Computed values

We ran PBEsol on Sc2InGaO6 [No. 187] and found that its volume is 12.0 Å³/atom. When NbWCo4 [No. 216] (+1.5% uniaxial deformation along [001]) is calculated with PBEsol, the volume is 12.0 Å³/atom.